| Compound | Space group | System | Theory | Remark | Defect formation enthalpy ΔHf [eV] |
|---|---|---|---|---|---|
| intermetallic Fe2Ir9Ni | P4/mmm | neutral Ni_Fe center, relative to the pure elements, supercell of 48 atoms | GGA-PBEsol | doubtful: the cells may be in different spin or electronic states, so their differences needn't come from the stated change | 0.38 |